First-principles data

When Li4AgCu3F12 [#204] is calculated with r²SCAN+U, the electrons per atom (filled shells, Ag 4d) is 9.7, the band centre from the Fermi level (filled shells, Ag 4d) is -0.87 eV, the electrons per atom (filled shells, Cu 3d) is 9.1, the band centre from the Fermi level (filled shells, Cu 3d) is -2.92 eV, the electrons per atom (filled shells, F 2p) is 5.7 and the band centre from the Fermi level (filled shells, F 2p) is -2.76 eV.

We ran r²SCAN on SrCuZn [#187] and found that its reflectance (450 nm) is 66 %, its reflectance (550 nm) is 66 %, its reflectance (633 nm) is 64 % and its reflectance (650 nm) is 64 %.

When K5UO5 [#12] is calculated with r²SCAN+U, the electron density of states mass is 0.93 m_e, the effective density of conduction states at 300 K is 2.3e+19 per cm³, the distance to the next conduction band of its spin is 1.12 eV, the hole density of states mass is 31 m_e, the effective density of valence states at 300 K is 4.4e+21 per cm³ and the distance to the next valence band of its spin is 1.24 eV.

When CoSc2SnO6 [R3] is calculated with r²SCAN+U, the energy of formation is -2.77 eV per atom.

We ran r²SCAN on SrNb5O13 [#57] and found that its states at the Fermi level per eV per atom of its element (Sr 4d) is 0.006, its states at the Fermi level per eV per atom of its element (Nb 4d) is 0.37 and its states at the Fermi level per eV per atom of its element (O 2p) is 0.019.

When EuCoOSe [#186] is calculated with r²SCAN, the volume is 18.7 Å³ per atom.

We ran r²SCAN on LaMgZn [P-6m2] and found that its nearest neighbours (Mg–Zn) is 2.87 Å and its nearest neighbours (La–Mg) is 3.37 Å.

When CaPtZn [P63/mmc] is calculated with r²SCAN, the interband ε2 (3 eV) is 9.7 and the interband ε2 (5 eV) is 3.0.

We ran r²SCAN on Ni2AuZn8 [#12] and found that its absorption of a small sphere in water (400 to 700 nm) is 13 μm²/μm³ and its absorption of a small sphere in water (700 to 1350 nm) is 4.0 μm²/μm³.

When Na2(NH3)8P3H3 [P21/m] is calculated with r²SCAN+rVV10, the mean electron mass is 0.89 electron masses.

We ran r²SCAN+U on KFe4(PO4)3 [#14] and found that its magnetisation is 0.36 T.

We ran r²SCAN on RhAuBi2 [#164] and found that its states at the Fermi level is 0.57 per eV per atom.